Calculated properties

Task: estimate the HSE06+SOC result for holes in Sr2In2O5 (space group C2/m).
Answer: S (300 K, doping 1e+18 cm⁻³) 652 μV K⁻¹, S (300 K, doping 1e+19 cm⁻³) 454 μV K⁻¹, S (300 K, doping 1e+20 cm⁻³) 258 μV K⁻¹ and S (300 K, doping 1e+21 cm⁻³) 93 μV K⁻¹

Q: What does r²SCAN+SOC give for hole carriers in monoclinic Pb2(C2O4)Cl2 (space group C2/m)?
A: The S (300 K, doping 1e+18 cm⁻³) is 720 μV K⁻¹, the S (300 K, doping 1e+19 cm⁻³) is 522 μV K⁻¹, the S (300 K, doping 1e+20 cm⁻³) is 325 μV K⁻¹ and the S (300 K, doping 1e+21 cm⁻³) is 142 μV K⁻¹.

Task: estimate the HSE06+SOC result for electron carriers in orthorhombic CuInZrSeS2 (space group Cmcm).
Answer: S (300 K, doping 1e+18 cm⁻³) -627 μV K⁻¹, S (300 K, doping 1e+19 cm⁻³) -430 μV K⁻¹, S (300 K, doping 1e+20 cm⁻³) -240 μV K⁻¹ and S (300 K, doping 1e+21 cm⁻³) -70 μV K⁻¹

Q: What does r²SCAN+SOC give for electron carriers in monoclinic CaPb2UO6 (space group P2_1/c) (remark: The undoped crystal's own electrons and holes change the coefficient by 10 μV/K or more up to 10¹⁸ per cm³ at 900 K, and the second set's often at heavier doping and lower temperature too. Those values hang on the gap, and on giving electrons and holes the same relaxation time. r2SCAN usually makes a gap too narrow. HSE06 gives these bands a gap of 3.03 eV; The electrons are so heavy that they may hop rather than move in bands, which the calculation assumes)?
A: The S (300 K, doping 1e+18 cm⁻³) is -798 μV K⁻¹, the S (300 K, doping 1e+19 cm⁻³) is -599 μV K⁻¹, the S (300 K, doping 1e+20 cm⁻³) is -401 μV K⁻¹ and the S (300 K, doping 1e+21 cm⁻³) is -201 μV K⁻¹.

Q: What does r²SCAN+SOC give for electron carriers in triclinic C4H14CaN2O7 (space group P-1)?
A: The S (300 K, doping 1e+18 cm⁻³) is -662 μV K⁻¹, the S (300 K, doping 1e+19 cm⁻³) is -464 μV K⁻¹, the S (300 K, doping 1e+20 cm⁻³) is -266 μV K⁻¹ and the S (300 K, doping 1e+21 cm⁻³) is -72 μV K⁻¹.

Q: What does r²SCAN+SOC give for electron carriers in monoclinic selenium disulfide (space group C2)?
A: The S (300 K, doping 1e+18 cm⁻³) is -523 μV K⁻¹, the S (300 K, doping 1e+19 cm⁻³) is -329 μV K⁻¹, the S (300 K, doping 1e+20 cm⁻³) is -168 μV K⁻¹ and the S (300 K, doping 1e+21 cm⁻³) is -84 μV K⁻¹.

Task: estimate the r²SCAN+SOC result for holes in Ba2MgP2 (space group Ibam) (remark: The undoped crystal's own electrons and holes change the coefficient by 10 μV/K or more up to 10¹⁸ per cm³ at 900 K, and the second set's often at heavier doping and lower temperature too. Those values hang on the gap, and on giving electrons and holes the same relaxation time. r2SCAN usually makes a gap too narrow. HSE06 gives these bands a gap of 1.27 eV).
Answer: S (300 K, doping 1e+18 cm⁻³) 414 μV K⁻¹, S (300 K, doping 1e+19 cm⁻³) 228 μV K⁻¹, S (300 K, doping 1e+20 cm⁻³) 121 μV K⁻¹ and S (300 K, doping 1e+21 cm⁻³) 61 μV K⁻¹

Q: What does HSE06+SOC give for holes in Ca2CdAs2 (space group Cmc21)?
A: The S (300 K, doping 1e+18 cm⁻³) is 431 μV K⁻¹, the S (300 K, doping 1e+19 cm⁻³) is 246 μV K⁻¹, the S (300 K, doping 1e+20 cm⁻³) is 99 μV K⁻¹ and the S (300 K, doping 1e+21 cm⁻³) is 41 μV K⁻¹.